Simulation summary

With r²SCAN, we obtain for heavily doped InP (F-43m) with 1.56% substitution of In by Sc ([Sc] = 3.1×10²⁰ cm⁻³) (neutral dopants in a periodic supercell, lattice constants fixed at the undoped r2SCAN+rVV10 values, without SOC) (remark: not checked against measurements) a center of the conduction-band Sc d level relative to the valence band edge of 2.13 eV, a Sc d-band minimum in the conduction band (relative to E_V) of 1.96 eV, an E_max(Sc d level in CB) − E_v of 2.61 eV, an electron occupancy of the resonant Sc d level in the CB of 0.0 % and a Sc contribution to the Sc d-derived level in the conduction band of 51 %.